DFT results

1. cubic cadmium peroxide [Pa-3], -3.6% isotropic strain within the (110) plane: r2SCAN+D3(BJ) min. optical phonon freq. at Γ (imag. as negative) 68.20 cm^-1, mean clamped-ion dielectric constant 3.904, polarization-averaged long-wavelength refractive index 1.976
2. KRhSSe [R3m]: PET-MAD-S 1.6 (machine-learned potential) min. optical phonon freq. at Γ (imag. as negative) 105.7 cm^-1, directionally averaged lattice thermal conductivity κ_L at 300 K 6.913 W/m-K, κ_L (⊥ c, 300 K) 9.058 W/m-K, κ_L,c(300 K) 2.623 W/m-K, average lattice thermal conductivity of the isotopically pure crystal at 300 K 7.025 W/m-K
3. KTlO2 [P63/mmc], on the lattice of KInO2: r2SCAN+D3(BJ)-ATM min. optical phonon freq. at Γ (imag. as negative) 48.05 cm^-1, mean clamped-ion dielectric constant 4.330, polarization-averaged long-wavelength refractive index 2.081
4. hexagonal Ga2NiZr6 [P-62m]: hybrid DFT (HSE06) min. optical phonon freq. at Γ (imag. as negative) 109.2 cm^-1